With DD-PBE0 on r2SCAN geometries, we obtain for interstitial Cu in amorphous Ge₂As₃Se₅ (averaged over the lowest-energy site in each cell) (remark: not checked against measurements; a learned potential made the glass; the guest binds to a flaw of the glass in some cells; charge or spin leaves the guest in some cells; inside a band) a transition level ε(2+/+) measured from the VBM of -0.04 eV.
Calculations on interstitial oxygen in amorphous indium zinc oxide (In:Zn = 1:2) (at a site where it rests at charge 0 as a peroxide ion, with O bonded to Zn at 1.99 Å, In at 2.13 Å, Zn at 2.45 Å, and O bonded to Zn at 2.08 Å, In at 2.30 Å, In at 2.31 Å) with DFT (r2SCAN) (remark: a learned potential made the glass; not checked against measurements, and a related check on crystals missed; one site in one model; includes a lasting rearrangement of the glass) yield a transition level ε(0/2-) measured from the VBM of 0.32 eV.
Calculations on a H–Cu defect pair (Hᵢ–Cu_Zn) in ZnO (lowest-energy configuration for each charge state) with DFT (r2SCAN) (remark: not checked against measurements) yield a transition level ε(+/0) measured from the VBM of 0.73 eV, a ∂(ε(+1/0) − E_VBM)/∂P of -11 meV/GPa and a pressure dependence of the (+1/0) level depth below E_C, d(E_C − E_T)/dP of 22 meV/GPa.
Calculations on Ta replacing Hf (TaHf) in ferroelectric orthorhombic HfO₂ (total spin moment of 1 μB in the -4 charge state and 0 μB in the -5 charge state) with hybrid DFT (HSE06) (remark: an unsure charge correction; the host itself traps this carrier about as well) yield a transition level ε(4-/5-) measured from the VBM of 5.74 eV and a transition level ε(4-/5-) measured down from the CBM of 0.35 eV.
With PBEsol on r2SCAN geometries, we obtain for an added Al atom in a-SiCN:H (H content 21 at.%) (averaged over the lowest-energy site in each cell) (remark: not checked against measurements; the glass is a bond-switching model; the guest binds to a flaw of the glass in some cells; an electronic state is unsure) a transition level ε(+/0) measured from the VBM of 1.03 eV.
With hybrid DFT (HSE06), we obtain for Cd_Sn point defect in suspended monolayer 1T-SnS₂ (remark: the defect holds the carrier little better than the perfect sheet does; the same atoms are lower as another defect; such values missed their lab check) a transition level ε(2+/+) measured from the VBM of -0.14 eV, a transition level ε(2+/+) measured down from the CBM of 2.66 eV and a (+2/+1) charge transition level relative to the vacuum level of -7.58 eV.
With r2SCAN+rVV10 on r2SCAN geometries, we obtain for an extra Tl atom in amorphous SiO2 (mean over cells' lowest sites) (remark: not checked against measurements; a learned potential made the glass) a transition level ε(+/0) measured from the VBM of 5.06 eV.
With r2SCAN+rVV10, we obtain for interstitial Fe inside the layer in free-standing monolayer 2H-WS2 (remark: the same atoms are lower as another defect; one charge is never the lowest in HSE06 (negative U); such values missed their lab check) a transition level ε(+/0) measured from the VBM of 0.89 eV, a transition level ε(+/0) measured down from the CBM of 1.08 eV, a (+1/0) charge transition level relative to the vacuum level of -5.06 eV, a transition level ε(0/-) measured from the VBM of 1.34 eV, a transition level ε(0/-) measured down from the CBM of 0.63 eV and a (0/-1) charge transition level relative to the vacuum level of -4.61 eV.
With hybrid DFT (HSE06), we obtain for interstitial Ag (Agᵢ) in alpha-GeTe (space group #160) (remark: a lower state may be missing; spin-orbit coupling matters here, and is left out; less sure for a partly filled d or f shell; this method missed its lab check) a transition level ε(+/-) measured from the VBM of 0.50 eV and a transition level ε(+/-) measured down from the CBM of 0.23 eV.
With DFT (r2SCAN), we obtain for a H–N defect pair (Hᵢ–N_O) in beta-Ga₂O₃ (lowest-energy configuration for each charge state) (remark: the pair may not be bound; its two charges lie on unlike sites or axes; one charge would lose its carrier to a band; not checked against measurements) a transition level ε(3+/2+) measured from the VBM of -0.04 eV, a ∂(ε(+3/+2) − E_VBM)/∂P of -8 meV/GPa and a pressure dependence of the (+3/+2) level depth below E_C, d(E_C − E_T)/dP of 53 meV/GPa.
Calculations on interstitial Ta (Taᵢ) in sapphire (Al₂O₃) with DD-RSH-CAM (remark: a lower state may be missing; the guest may have taken a host atom's site; spin-orbit coupling matters here, and is left out; less sure for a partly filled d or f shell; the host's gap may be too wide; this method missed its lab check) yield a transition level ε(4+/3+) measured from the VBM of 5.74 eV and a transition level ε(4+/3+) measured down from the CBM of 4.24 eV.
Calculations on interstitial Pd (Pdᵢ) in rutile TiO₂ (space group #136) with G0W0@r2SCAN + r2SCAN relaxation energies (remark: a lower state may be missing; less sure for a partly filled d or f shell; a charge may not be stable; the host's gap is unsure; not converged with the cell's size; not checked against measurements) yield a transition level ε(4+/3+) measured from the VBM of 1.60 eV and a transition level ε(3+/2+) measured from the VBM of 1.76 eV.
With DFT (r2SCAN), we obtain for interstitial Tc in diamond cubic Si (space group Fd-3m) (net spin 0 μB at charge +1 and 1 μB at charge 0) (remark: this method missed its lab check) a transition level ε(+/0) measured from the VBM of 0.37 eV and a transition level ε(+/0) measured down from the CBM of 0.41 eV.
With r2SCAN with HSE06 band edges + a polaron self-interaction correction, we obtain for As on Hf's site in HfSiO4 (space group I41/amd) (remark: may be too deep; a charge may not be stable; the host's gap may be too narrow; this method missed its lab check) a transition level ε(0/-) measured from the VBM of 2.04 eV and a transition level ε(0/-) measured down from the CBM of 5.21 eV.
With HISS, we obtain for Bi replacing Si (BiSi) in α-quartz SiO₂ (total spin moment of 1 μB in the 0 charge state and 0 μB in the -1 charge state) (remark: this method missed its lab check) a transition level ε(0/-) measured from the VBM of 3.86 eV and a transition level ε(0/-) measured down from the CBM of 5.11 eV.
With hybrid DFT (HSE06), we obtain for Rh_W defect in a free-standing 2H-WSe₂ monolayer (remark: such values missed their lab check) a transition level ε(0/-) measured from the VBM of 1.34 eV, a transition level ε(0/-) measured down from the CBM of 0.73 eV, a (0/-1) charge transition level relative to the vacuum level of -4.13 eV, a transition level ε(-/2-) measured from the VBM of 2.36 eV, a transition level ε(-/2-) measured down from the CBM of -0.28 eV and a (-1/-2) charge transition level relative to the vacuum level of -3.12 eV.
Calculations on interstitial B in rhombohedral Sb2Te3 (space group R-3m) with r2SCAN+rVV10 with HSE06 band edges (remark: an unsure finite-size correction; a charge may not be stable; a lower state may be missing; spin-orbit coupling matters here, and is left out; this method missed its lab check) yield a transition level ε(3+/+) measured from the VBM of 0.08 eV and a transition level ε(3+/+) measured down from the CBM of 0.35 eV.
Calculations on Mo_Zr point defect in suspended monolayer 1T-ZrSe₂ with rev-vdW-DF2 (remark: depends on the cell's size; such values missed their lab check) yield a transition level ε(+/0) measured from the VBM of -0.07 eV, a transition level ε(+/0) measured down from the CBM of 0.52 eV and a (+1/0) charge transition level relative to the vacuum level of -5.83 eV.
Calculations on an extra Cu atom in amorphous Si3N4 (mean over cells' lowest sites) with DFT (r2SCAN) (remark: not checked against measurements; a learned potential made the glass; the guest binds to a flaw of the glass in some cells; inside a band) yield a transition level ε(2+/+) measured from the VBM of -0.09 eV.
With hybrid DFT (HSE06), we obtain for substitutional Ge on the Ga site in freestanding GaS monolayer (remark: such values missed their lab check) a transition level ε(+/0) measured from the VBM of 2.17 eV, a transition level ε(+/0) measured down from the CBM of 1.07 eV, a (+1/0) charge transition level relative to the vacuum level of -4.60 eV, a transition level ε(0/-) measured from the VBM of 2.50 eV, a transition level ε(0/-) measured down from the CBM of 0.74 eV and a (0/-1) charge transition level relative to the vacuum level of -4.28 eV.
Calculations on Ga_Ge in free-standing puckered monolayer GeSe with r2SCAN+rVV10 (remark: such values missed their lab check) yield a transition level ε(+/0) measured from the VBM of 0.24 eV, a transition level ε(+/0) measured down from the CBM of 1.37 eV, a (+1/0) charge transition level relative to the vacuum level of -4.75 eV, a transition level ε(0/-) measured from the VBM of 0.88 eV, a transition level ε(0/-) measured down from the CBM of 0.73 eV and a (0/-1) charge transition level relative to the vacuum level of -4.11 eV.
With r2SCAN with HSE06 band edges, we obtain for interstitial Ta (Taᵢ) in ordered Hf₀.₅Zr₀.₅O₂ (space group #65) (remark: a lower state may be missing; spin-orbit coupling matters here, and is left out; less sure for a partly filled d or f shell; an unsure finite-size correction; the host's gap may be too narrow) a transition level ε(5+/3+) measured from the VBM of 3.19 eV and a transition level ε(5+/3+) measured down from the CBM of 2.10 eV.
With r2SCAN with HSE06 band edges, we obtain for Si replacing O (SiO) in YAG (Y₃Al₅O₁₂) (remark: a charge may not be stable; the host's gap may be too narrow) a transition level ε(0/-) measured from the VBM of 5.22 eV, a transition level ε(0/-) measured down from the CBM of 1.03 eV, a transition level ε(-/2-) measured from the VBM of 5.42 eV and a transition level ε(-/2-) measured down from the CBM of 0.83 eV.
Calculations on 4% biaxially tensile-strained free-standing ML 2H-MoS₂ containing one Re_Mo defect with r2SCAN+rVV10 (remark: depends on the cell's size; such values missed their lab check) yield a transition level ε(+/0) measured from the VBM of 0.40 eV, a transition level ε(+/0) measured down from the CBM of 0.48 eV and a (+1/0) charge transition level relative to the vacuum level of -5.50 eV.
Calculations on Sn_Te defect in a free-standing 2H-MoTe₂ monolayer with hybrid DFT (HSE06) (remark: such values missed their lab check) yield a transition level ε(0/-) measured from the VBM of 0.94 eV, a transition level ε(0/-) measured down from the CBM of 0.63 eV and a (0/-1) charge transition level relative to the vacuum level of -4.28 eV.
With rev-vdW-DF2, we obtain for O_S in free-standing puckered monolayer GeS (remark: an unsure charge correction; such values missed their lab check) a transition level ε(-/2-) measured from the VBM of 2.03 eV, a transition level ε(-/2-) measured down from the CBM of -0.37 eV and a (-1/-2) charge transition level relative to the vacuum level of -3.13 eV.
With r2SCAN with HSE06 band edges, we obtain for Pd replacing Si (PdSi) in 4H-SiC (lattice site of multiplicity 2 and Wyckoff letter b, bonded to 4 C, bond lengths averaging 1.89 Å) (remark: less sure for a partly filled d or f shell; the host's gap may be too narrow) a transition level ε(2+/+) measured from the VBM of 0.62 eV, a transition level ε(2+/+) measured down from the CBM of 2.51 eV, a transition level ε(+/0) measured from the VBM of 1.17 eV, a transition level ε(+/0) measured down from the CBM of 1.96 eV, a transition level ε(0/-) measured from the VBM of 1.70 eV and a transition level ε(0/-) measured down from the CBM of 1.44 eV.
Calculations on a vacancy on the Zr sublattice (VZr) in monoclinic ZrO₂ (space group #14) (N↑ − N↓ equivalent to 0 μB at q = -2 and 1 μB at q = -3, higher-lying local minimum at q = -2) with HISS (remark: one charge is never the lowest (negative U); this method missed its lab check) yield a transition level ε(2-/3-) measured from the VBM of 2.38 eV and a transition level ε(2-/3-) measured down from the CBM of 3.76 eV.
Calculations on interstitial Na (Naᵢ) in tetragonal PbTiO₃ with r2SCAN with HSE06 band edges + a hydrogenic model with r2SCAN's band mass (remark: a lower state may be missing; the host's gap is unsure) yield a transition level ε(+/0) measured from the VBM of 3.04 eV and a transition level ε(+/0) measured down from the CBM of 0.01 eV.
With r2SCAN+rVV10 with HSE06 band edges, we obtain for Ru replacing Mo (RuMo) in 2H-MoSe₂ (remark: less sure for a partly filled d or f shell; a charge may not be stable) a transition level ε(2+/+) measured from the VBM of 0.16 eV and a transition level ε(2+/+) measured down from the CBM of 1.23 eV.
Calculations on interstitial Ag in cubic Y2O3 (space group Ia-3) with G0W0@r2SCAN + r2SCAN relaxation energies (remark: a lower state may be missing; less sure for a partly filled d or f shell; the carriers may be the host's own; the host's gap may be too narrow; not converged with the cell's size; not checked against measurements) yield a transition level ε(2+/+) measured from the VBM of 0.85 eV.
Calculations on interstitial As (Asᵢ) in Si₂CN₄ (space group #41) with r2SCAN with HSE06 band edges (remark: a lower state may be missing; the carriers may be the host's own; a charge may not be stable; the host's gap may be too narrow) yield a transition level ε(-/2-) measured from the VBM of 4.36 eV and a transition level ε(-/2-) measured down from the CBM of 1.41 eV.